DFT results

Hf3Ga2 (space group #127); optB88-vdW (remark: doubtful: it includes the strain energy of another functional's geometry); ΔE_f: -0.51 eV per atom
Na2LiPSe4 (space group I-4); PET-OMat-S (machine-learned potential); ΔE_f: -0.76 eV per atom
Mn3Co4Al (space group Cmcm); DFT (r2SCAN); ΔE_f: -0.27 eV per atom
HfO2 (space group Pca21); DFT (LDA) (remark: doubtful: it includes the strain energy of another functional's geometry); ΔE_f: -3.96 eV per atom [experimental value: HfO2 (monoclinic, P21/c): formation enthalpy -1144.7 kJ/mol (298 K)]
CaAu4Bi2 (space group #166); DFT (r2SCAN); ΔE_f: -0.21 eV per atom
BaSnAs (space group #11); DFT (r2SCAN); ΔE_f: -0.75 eV per atom
ZrNiAgSi2 (space group #119); DFT (LDA); ΔE_f: -0.53 eV per atom
Co3Ga2SnGe (space group #15), FM spin arrangement; DFT (PBEsol); ΔE_f: -0.19 eV per atom
SrRhAs (space group #198); DFT (PBEsol); ΔE_f: -0.86 eV per atom
RuIrAg3Al5 (space group #8); BEEF-vdW (remark: doubtful: it includes the strain energy of another functional's geometry); ΔE_f: -0.24 eV per atom
Mn4FeRu3Ni4Sn4 (space group #215); DFT (PBEsol); ΔE_f: -0.05 eV per atom
Sc2Hf2Pd9Pt3 (space group Fmm2); r2SCAN-L (remark: doubtful: it includes the strain energy of another functional's geometry); ΔE_f: -0.91 eV per atom
AsS2 (space group #205); PET-OMat-S (machine-learned potential) (remark: doubtful: it includes the strain energy of another functional's geometry); ΔE_f: 0.27 eV per atom
La6HfSc2 (space group #12), C2/m site ordering, fraction of unlike pairs = 33%; SevenNet-0 (machine-learned potential); ΔE_f: 0.11 eV per atom
Mg5AgIn (space group #123); DFT (r2SCAN); ΔE_f: -0.12 eV per atom
PuNi3 (space group #221); AM05 (remark: doubtful); ΔE_f: -0.15 eV per atom
Ti2Ag5 (space group #139); DFT (r2SCAN); ΔE_f: -0.03 eV per atom
Sn2CrTe2F2 (space group P-4m2); DFT (r2SCAN) (remark: not the ground state); ΔE_f: -1.00 eV per atom
ordered AlAs0.5Sb0.5 (space group #160); DFT (r2SCAN); ΔE_f: -0.40 eV per atom
Ca2BiI (space group #166); MACE-MPA-0 (machine-learned potential); ΔE_f: -1.20 eV per atom
CaSiS3 (space group Pm-3m); MACE-MPA-0 (machine-learned potential); ΔE_f: -0.79 eV per atom
As4Se2S3 (space group C2/c); PET-OMAD-S+D3(BJ) (machine-learned potential); ΔE_f: -0.06 eV per atom
Mg4SnO5 (space group #79); DFT (PBEsol); ΔE_f: -2.34 eV per atom
Pb2Zn2SSe3 (space group Cm); DFT (PBEsol); ΔE_f: -0.46 eV per atom